DFT results

CoCuAl2 (P-6m2) by PET-OMat-S (machine-learned potential) → formation enthalpy -0.3 eV atom⁻¹
CeSnO₄ (C2/c) by RPBE (remark: doubtful: it includes the strain energy of another functional's geometry) → formation enthalpy -2.3 eV atom⁻¹
Cd3BiPAs2 (P-6m2) by MACE-MPA-0 (machine-learned potential) → formation enthalpy 0.1 eV atom⁻¹
HfSiC₂ (P6₃mc) by LAK (remark: doubtful: it includes the strain energy of another functional's geometry) → formation enthalpy -0.2 eV atom⁻¹
MgZn₂S₃ (Cc) by r²SCAN → formation enthalpy -1.2 eV atom⁻¹
Ge3SiO8 (R-3) by PBE → formation enthalpy -1.5 eV atom⁻¹
TiWPtAl (P4mm) by PBEsol → formation enthalpy -0.5 eV atom⁻¹
Ca3ZrCAs2 (P-6m2) by PBEsol → formation enthalpy -0.5 eV atom⁻¹